hybrid DFT (HSE06) run on zincblende Ge0.5Si0.5, substitutional Ag impurity at the Ge site (AgGe), with the pure elements as reservoirs (remark: not checked against measurements) finished: ΔH_f (E_F = E_VBM + E_g/2) = 2.85 eV, preferred defect charge q with the electron chemical potential at mid-gap = -1 e, E_form at the VBM (q = +1) = 2.71 eV, E_form at the VBM (q = 0) = 2.88 eV, E_form at the VBM (q = -1) = 3.40 eV, E_form at the VBM (q = -2) = 4.30 eV
harmonic transition-state theory on RPBE//rev-vdW-DF2 run on the reaction Al(Me-amd)I2* → AlI2* + Me-amd* on Al-terminated θ-CuAl2(001), Me-amd: N,N'-dimethylacetamidinate (remark: only an estimate, as no saddle converged) finished: log10 of the forward rate constant in s⁻¹ at 200 °C = 13.0, log10 of the forward rate constant in s⁻¹ at 300 °C = 13.1, log10 of the forward rate constant in s⁻¹ at 400 °C = 13.1, lg(k_rev/s⁻¹) at 300 °C, site-normalised, unit coverages = 5.2, log10 of the probability of reaction per surface impingement from the gas at 300 °C = -8.7
scalar-relativistic r²SCAN run on free pair of neutral zinc and lutetium atoms, lowest electronic state found, spin-unrestricted finished: spin-squared expectation value ⟨S²⟩ at 0.8 Å = 3.76, spin-squared expectation value ⟨S²⟩ at 0.9 Å = 3.76, spin-squared expectation value ⟨S²⟩ at 1 Å = 3.77, spin-squared expectation value ⟨S²⟩ at 1.1 Å = 3.77, spin-squared expectation value ⟨S²⟩ at 1.2 Å = 3.76, spin-squared expectation value ⟨S²⟩ at 1.3 Å = 3.76
DFT (LDA) run on t-phase Hf0.5Zr0.5O2 (P42/nmc) with 3.12% Ca (cation-site basis) and 1.56% compensating O vacancies (O-site basis), clamped to the polar phase's (111) plane at +2% biaxial strain, in its own lowest orientation, one quasi-random Zr16Hf15CaO63 cell (remark: not checked against measurements; the tetragonal cell is distorted, and is tetragonal only on average) finished: theoretical E_g (counting any defect levels) = 4.0 eV
PBE0-D3(BJ) run on gaseous Sc(NiPr2)3 finished: d(Sc-N), centre to ligand = 2.032 Å, intrinsic atomic orbital (IAO) charge of the central Sc atom = 1.27 e, net Bader charge on the Sc center = 1.98 e
DFT (r2SCAN) run on amorphous indium gallium zinc oxide (In:Ga:Zn = 1:1:4 in atomic ratio) with interstitial oxygen, charge 0, as a peroxide ion, with O bonded to Ga at 1.87 Å, Zn at 2.01 Å, and O bonded to In at 2.10 Å, Ga at 2.16 Å (remark: a learned potential made the glass; the holes would rather be in the valence band) finished: O–O bond distance = 1.478 Å, highest local vibrational mode frequency of the defect (harmonic, frozen host) = 892 1/cm, Bader charge averaged over those O atoms = -0.70 e
r²SCAN molecular dynamics run on fluorinated monoclinic HfO2(001), with 7.6 bridging F per nm², recoil ejection of Hf from the surface, kick along the outward normal to the Hf atom, which has 4 Hf-O and 2 Hf-F bonds to the surface and lies 1.13 Å below the highest atom, 1.06 nm² cell at 0 K, one trajectory after a recoil of 17.35 eV (remark: may be off, as the trajectory didn't conserve energy well) finished: peak restoring force on Hf = 6.60 eV/Å, vertical rise Δz of Hf at maximum force = 2.46 Å, polar emission angle of HfF2O on clearing the surface = 35 °, lateral center-of-mass kinetic energy of HfF2O upon detachment from the surface = 0.58 eV, internal kinetic energy of HfF2O at the moment of escape = 1.00 eV, kinetic energy of the substrate when the HfF2O group clears the surface = 2.05 eV
PBEsol ΔSCF on r²SCAN geometries run on amorphous HfO2 and amorphous SiO2 between TiN(001) electrodes with 1.7 more O per nm², O atom (bonded to 1 Al at 1.89 Å, 2 Hf at 2.07 to 2.16 Å and 1 Ti at 2.22 Å; bonded to the added Al; 2.1 Å into the amorphous HfO2 from the electrode's outer plane) at Al on N's site (2.3 Å into the amorphous HfO2 from the electrode's outer plane) in a stack (remark: atoms' shifts narrowly missed their lab check; one small model of the interface; includes a wider rearrangement of the stack; atoms move off their sites) finished: O 1s chemical shift relative to the same atom in the absence of the defect = 1.30 eV, O 1s initial-state shift referenced to the same atom without the defect = 1.11 eV, O 1s ΔBE, final-state part (with defect minus without, same atom) = 0.19 eV
rev-vdW-DF2 run on the reaction WO(C2H4)Cl3* → WOCl3* + C2H4* on W(110) (remark: this method puts whole depositions too far uphill; a bond is so stretched that an adsorbate may be little more than its pieces) finished: reaction energy for separately adsorbed reactants and products = -0.96 eV
r²SCAN-D4//rev-vdW-DF2 run on the sublimation Re2(CO)10(s) → Re2(CO)10(g), molecular crystal, space group C2/c, 2 formula units per primitive cell (remark: the same calculation in rev-vdW-DF2 missed its lab check on differences between like compounds) finished: static energy of sublimation ΔE_sub, phonons and molecular vibrations excluded = 97.1 kJ mol⁻¹, ΔH_sub(298 K) = 92.4 kJ mol⁻¹, D4 contribution to ΔE_sub (static) = 66.0 kJ mol⁻¹
LAK on r²SCAN geometries run on a-In–Ga–Zn–O with cation ratio In:Ga:Zn = 2:1:2, In atom (bonded to 5 O; 3.93 Å from the defect) at an O vacancy (charge +2; the missing O was bonded to 1 Ga and 3 Zn; nearest metals Ga at 1.8 Å, Zn at 2.0 Å, Zn at 2.2 Å, Zn at 2.7 Å and In at 3.6 Å) (remark: such values missed their lab check, which had only other elements; a learned potential made the glass) finished: ¹¹⁵In nuclear quadrupole coupling constant (C_Q) = 112 MHz
r²SCAN with semicore states run on amorphous In-Ga oxide (In:Ga = 3:1), O atom (bonded to 3 In at 2.10 to 2.16 Å), defect-free, quenched sample 1 (remark: such values missed their lab check; a learned potential made the glass) finished: ¹⁷O NMR quadrupolar coupling parameter C_Q = 5.17 MHz
HSE06-D3(BJ)//r²SCAN+rVV10 run on OH-terminated SiO2(101) (α-cristobalite, single silanols, 4.9 OH nm⁻²), etch step (*O)3Si(SH) + HF(g) + H2O(g) → (*O)2SiF(SH) + *OH + H2O(g) (HF breaking the Si-O back bond, with H2O as the proton's relay), 1.63 nm² cell (remark: r2SCAN+rVV10 missed its lab check on barriers; a better way to the gas may need less) finished: effective barrier (largest energy rise from an earlier to a later state along the pathway, including desorption) = 1.83 eV
DFT (r2SCAN) run on a-In–Ga–Zn–O with cation ratio In:Ga:Zn = 3:2:1, O atom (bonded to 1 In, 1 Ga and 1 Zn; 3.83 Å from the defect) at an O vacancy (charge +2; the missing O was bonded to 2 In and 1 Zn; nearest metals In at 2.3 Å, In at 2.6 Å, Zn at 2.8 Å, Ga at 2.9 Å and Ga at 3.4 Å) (remark: not checked against measurements; a learned potential made the glass; without the cell's charged background, about 0.2 eV higher per unit of positive charge; with the core hole its sign may differ) finished: initial-state contribution to the O 1s binding energy shift from the average over O atoms in the defect-free film = -0.10 eV, initial-state O 1s core-level binding energy shift relative to the same atom in the defect-free structure = 0.30 eV
transition-state theory on RPBE run on lone Ni adatom at an A-type step edge on the Ni(111) surface (remark: the same calculation in r2SCAN+rVV10 missed its lab check on barriers) finished: hop frequency per pathway along the bottom of the step at 25 °C = 490000 s⁻¹, hop frequency per pathway along the bottom of the step at 100 °C = 1.2e+07 s⁻¹, hop frequency per pathway along the bottom of the step at 250 °C = 4.8e+08 s⁻¹, hop frequency per pathway along the bottom of the step at 400 °C = 3.7e+09 s⁻¹
ωB97M-V//ωB97X-D3(BJ) run on dissociation of gaseous C5F10O into (CF3)2CFCO and CF3, parent molecule: perfluoro(3-methyl-2-butanone) (remark: not checked against measurements) finished: bond dissociation energy D_0 = 3.51 eV
r²SCAN+rVV10//rev-vdW-DF2 run on ZnCl2* on Ir(111) (remark: the same calculation in rev-vdW-DF2 missed its lab check) finished: energy of adsorption (negative = exothermic) = -2.19 eV, ΔE_f (vs. Zn(s), HCl(g), H2(g)) = -2.92 eV
ωB97M-V/C-PCM//B3LYP-D4 run on Si–O bond cleavage in Si(OSiH3)F2-OSiH3 (a cluster model of SiO2) by HF2⁻ in aqueous solution, 3 further explicit waters, etchant at 1 mol/L, associative path (remark: this method missed its lab check; the change with temperature is unreliable) finished: per-bond log10 TST rate (rate in s⁻¹) for 1 M etchant at T = 80 °C = 5.9
r²SCAN+rVV10 run on Ru (0001), bare, reaction [C5H7O2]* + Ru(dmbd)(CO)3 → [C5H7O2]Ru(dmbd)(CO)2* + CO (Ru(dmbd)(CO)3 = tricarbonyl(2,3-dimethylbutadiene)ruthenium) at a full inhibitor layer of acetylacetone (enol) (bound by Hacac → C5H7O2* + ½ H2; 2.5 per nm²), less one molecule per cell,, 1.57 nm² cell (remark: not checked against measurements; from a constrained structure, not a true saddle; the products lie above the transition state; the top may be a constrained point on the way into the layer) finished: ΔE‡ relative to the separated reactants = -0.46 eV
DFT (r2SCAN) run on a regular Ge-Ge bond near the interface of nitrided GeO2 on Ge(001), 1.1 Å into the Ge from interface 2, total charge 0, reaction: Ge-Ge + H2 → Ge-H + H-Ge (remark: one path at one site in one model; not checked against measurements) finished: forward reaction barrier = 2.56 eV, barrier height for the reverse reaction = 1.75 eV, reaction energy (negative = exothermic) = 0.81 eV
PBEsol ΔSCF on r²SCAN+rVV10 geometries run on hydroxylated α-Al2O3(0001) slab carrying 15.3 bridging OH groups per square nanometer of surface, O atom (in AlClHO; bonded to H and Al; accepting an H bond from O) of the adsorbed product of the step O-AlCl2* + H2O → O-AlCl(OH)* + HCl (earlier: AlCl3 monomer binds at O-H and loses Cl as HCl), coverage 0.73 per nm² (remark: not checked against measurements; the product may have lower forms) finished: O 1s CLS relative to O coordinated to 2 H in an isolated H2O molecule = -4.58 eV
one-shot HSE06 on r²SCAN+rVV10 orbitals and geometries run on polar o-phase (Pca21) Hf0.5Zr0.5O2 (011) film with 8 layers of metal ions and vacuum on both sides, polar axis c, Hf and Zr in alternate planes, with 2 × (F⁻ added on the positive face and O replaced by F on the negative face) per 37 Å² cell, faces named by its polarization as cut (remark: not checked against measurements; the film left that phase as it relaxed, and what it became depends on the search; the k-mesh can miss a band edge) finished: ionisation energy E_I on the P+ side = 6.85 eV, ionization potential (IP) of the negative polar face = 6.85 eV, electron affinity χ of the positively poled surface = 1.44 eV, electron affinity E_vac − E_C on the side with negative bound polarization charge = 1.44 eV, theoretical E_g (counting any surface states) = 5.4 eV
LAK + Boltzmann transport with a constant relaxation time run on RbTe2O6 (Fd-3m), r2SCAN structure (remark: the same calculation in r2SCAN missed its lab check on Hall coefficients for a constant mean free path; its Fermi surface is small, so slight doping could change this greatly; the mean Hall coefficient's sign depends on the scattering that is assumed) finished: normal Hall coefficient at 295 K (low field, negative for n-type conduction) = -14.6 ×10⁻¹⁰ m³/C
r²SCAN+rVV10 run on Ru monomer on Co(0001) with a quarter of the first-layer atoms replaced by Ga (remark: not checked against measurements; the added element's arrangement is assumed) finished: E_d (hopping, easiest direction) = 0.654 eV, adatom–surface atom exchange barrier, E_ex = 1.235 eV
rev-vdW-DF2 run on elementary step CH3NH* → CH3* + NH* on TiN(100) with mixed N/Ti termination finished: transition-state C–N bond length for the bond being broken = 2.13 Å, ν‡ (magnitude of the imaginary frequency, fixed slab) = 587 1/cm, total net Bader charge of the adsorbed species in the TS geometry = -0.84 e, ZPE difference between transition state and initial state = -0.15 eV
DFT (r2SCAN) run on nitrogen dangling bond with two Si back-bond neighbors near the interface between nitrided SiO2 and Si(001), 1.9 Å into the amorphous SiO2 from interface 2, total charge +1, reaction: N-H → bare N + H in a nearby bond (remark: one path at one site in one model; a carrier stays in the bands, so the reacting atoms have another charge; only H's modes are counted; not checked against measurements) finished: forward-barrier shift from zero-point motion with hydrogen = -0.185 eV, zero-point energy correction to the forward activation energy, with deuterium = -0.131 eV, ΔZPE‡_rev (H) = -0.100 eV, zero-point shift of the backward barrier, ²H = -0.070 eV, zero-point energy correction to the reaction energy, with hydrogen = -0.086 eV, change in reaction energy due to zero-point energy, deuterated = -0.060 eV
r²SCAN+rVV10 run on organosilicate glass (SiCOH) with two methyl groups to three Si (modelled as Si27C18O45H54), one CH4 molecule, at one cell's bottleneck, centred 1.69 Å from the nearest atom of the undisturbed glass, closest contact H to H 2.03 Å (remark: not checked against measurements; the glass is a bond-switching model) finished: permeation energy barrier ΔE_perm (top of the easiest pathway through the glass, with the free gas as zero) = 0.61 eV, diffusion energy barrier ΔE_diff (top of the easiest pathway through the glass, with the lowest-energy site as zero) = 0.82 eV, ZPE correction to the permeation barrier = 0.08 eV
B2GP-PLYP-D3(BJ)//ωB97X-D3(BJ) run on gas-phase dissociation Hf(MeCp)(NMe2)3 → Hf(NMe2)3 + MeCp (remark: not checked against measurements) finished: bond dissociation energy D_0 = 4.48 eV
r²SCAN+rVV10 run on interstitial O at the coincidence interface of tetragonal MoSi2(110) with two sheets of graphene, one solute atom per 0.71 nm², matched at 4:13 surface cells, rotated by 13.9°, graphene strained by 2.1% and 1.8% (remark: the same calculation in r2SCAN missed its lab check; an idealized interface, with no sites tried inside the graphene) finished: ΔW_sep per solute atom (Rice-Wang), solute on the MoSi2 fracture surface, negative for embrittlement = -0.32 eV, change in ideal work of separation per unit area on solute segregation, solute remaining on the MoSi2 surface = -0.07 J/m^2
DFT (r2SCAN) run on tetragonal rutile SnO2, In interstitial migration, path: the lowest for long-range travel along one line, charge +3 (remark: a rival form or path lies close; not checked against measurements) finished: migration energy E_m at ΔV/V_0 = -1.5% (hydrostatic) = 0.386 eV, migration energy E_m at ΔV/V_0 = +1.5% (hydrostatic) = 0.375 eV, diffusion barrier at -2% equibiaxial strain in the (001) plane = 0.417 eV, diffusion barrier at +2% equibiaxial strain in the (001) plane = 0.335 eV, minimum hopping barrier among orientations at ε = -1% under uniaxial stress σ ∥ [100] = 0.455 eV, minimum hopping barrier among orientations at ε = +1% under uniaxial stress σ ∥ [100] = 0.447 eV
scalar-relativistic ωB97M-V run on free pair of neutral antimony and lanthanum atoms, lowest electronic state found, relative to the separate atoms (remark: not checked against measurements) finished: potential energy of interaction with the atoms 1.4 Å apart = 71.37 eV, potential energy of interaction with the atoms 1.5 Å apart = 49.75 eV, potential energy of interaction with the atoms 1.6 Å apart = 34.41 eV, potential energy of interaction with the atoms 1.8 Å apart = 15.59 eV, potential energy of interaction with the atoms 2 Å apart = 5.667 eV, potential energy of interaction with the atoms 2.2 Å apart = 0.587 eV
HSE06 on r²SCAN geometries run on amorphous In-Ga-Zn oxide (In:Ga:Zn = 4:2:3), O atom (bonded to 2 In and 1 Ga at 1.91 to 2.19 Å), defect-free, quenched sample 6 (remark: such values missed their lab check; a learned potential made the glass) finished: ¹⁷O NMR quadrupolar coupling parameter C_Q = 5.17 MHz